At the DFT-HSE06 level, substitutional Au on the Ga site (AuGa) in gallium phosphide GaP (charge -1, spin 1/2, about Cs symmetry, nucleus: P with 4 Ga at 2.35 to 2.37 Å, 3.84 Å from the atom with the most spin) (remark: the isotropic part lacks core polarization) shows an isotropic ³¹P hyperfine coupling a of 21.9 MHz and an axial ³¹P hyperfine coupling b (A∥ = a + 2b) of 7.35 MHz.